Simulation summary

[hybrid DFT (HSE06)] Zr2Ir3PtSi4 [No. 115], neutral Ir vacancy defect (5-fold site), 40-atom supercell: density of electronic states g(E) within roughly 0.4 eV on either side of the Fermi level = 0.258 states/eV per atom